First-principles data

r2SCAN with HSE06 band edges run on Er3Si5 on Ge(111) (remark: 4f levels left out) finished: n-type Schottky barrier = 0.247 eV, p-type Schottky barrier = 0.406 eV
r2SCAN+rVV10 with HSE06 band edges run on Rh(001) on Sc2Si2O7(111) (thortveitite structure) finished: n-type Schottky barrier = 2.68 eV
r2SCAN+rVV10 with HSE06 band edges run on Fm-3m Th(111) on P6322 CaTa4O11(11-20) (remark: this method failed a lab check: a barrier's change between two metals on one substrate) finished: n-type Schottky barrier = 0.543 eV, p-type Schottky barrier = 4.41 eV
r2SCAN+rVV10 with HSE06 band edges run on I4/mmm NbPd3(001) on Fm-3m MgO(100) (remark: this method failed a lab check: a barrier's change between two metals on one substrate) finished: n-type Schottky barrier = 2.49 eV, p-type Schottky barrier = 4.20 eV
r2SCAN with HSE06 band edges run on ZnS(110) with a Hf overlayer (remark: this method failed a lab check: a barrier's change between two contacts on one III–V crystal; this method failed a lab check: a barrier's change between two nitrides or other such compounds on Si or Ge) finished: n-type Schottky barrier = 0.854 eV, p-type Schottky barrier = 2.50 eV
r2SCAN+rVV10 with HSE06 band edges run on BP(110) covered by Ni3N(0001) (remark: this method failed a lab check: a barrier's change between two metals on one substrate) finished: n-type Schottky barrier = 1.32 eV, p-type Schottky barrier = 0.634 eV
r2SCAN+rVV10 with HSE06 band edges run on Ce(001)/K-terminated KMgF3(001) (cubic perovskite structure) interface finished: n-type Schottky barrier = 2.70 eV
r2SCAN+rVV10 with HSE06 band edges run on Ni(001)/HfO2(210) (polar orthorhombic hafnia structure) interface finished: n-type Schottky barrier = 2.66 eV [lab value: Ni on HfO2: Schottky barrier for electrons 3.4 eV (ALD film on (100) Si, internal photoemission)]
r2SCAN+rVV10 with HSE06 band edges run on AlN(10-10) covered by PtSi(100) (remark: this method failed a lab check: a barrier's change between two metals on one substrate) finished: n-type Schottky barrier = 3.03 eV, p-type Schottky barrier = 2.61 eV
r2SCAN+rVV10 with HSE06 band edges run on W(110)/SiO2(0001) (quartz structure) interface finished: n-type Schottky barrier = 2.48 eV [lab value: W on SiO2 (amorphous): Schottky barrier for electrons 3.6 eV (film, 300 K, photoelectric threshold, metal into oxide, internal photoemission)]
r2SCAN+rVV10 with HSE06 band edges run on Fm-3m Cu(100) on Fm-3m SrO(100) (remark: this method failed a lab check: a barrier's change between two metals on one substrate) finished: n-type Schottky barrier = 1.62 eV, p-type Schottky barrier = 3.15 eV
r2SCAN with HSE06 band edges run on Cd on InAs(001) (remark: this method failed a lab check: a barrier's change between two contacts on one III–V crystal; this method failed a lab check: a barrier's change between two nitrides or other such compounds on Si or Ge) finished: n-type Schottky barrier = -0.233 eV, p-type Schottky barrier = 0.483 eV
r2SCAN+rVV10 with HSE06 band edges run on V(110)/YAlO3(010) (orthorhombic perovskite structure) interface finished: n-type Schottky barrier = 2.67 eV
r2SCAN+rVV10 with HSE06 band edges run on Pm-3m Ti3AlN(111) on P63/mmc BN(0001) (remark: this method failed a lab check: a barrier's change between two metals on one substrate) finished: n-type Schottky barrier = 2.16 eV, p-type Schottky barrier = 3.35 eV
r2SCAN+rVV10 with HSE06 band edges run on TaS2–1L-antimonene interface (remark: this method failed a lab check: a barrier's change between two contacts, against spectra) finished: n-type Schottky barrier = 1.64 eV, p-type Schottky barrier = -0.175 eV
r2SCAN+rVV10 with HSE06 band edges run on Au(111)–1L-MoSSe (Se side down) interface (remark: this method failed a lab check: a barrier's change between two contacts, against spectra) finished: n-type Schottky barrier = 0.924 eV, p-type Schottky barrier = 1.02 eV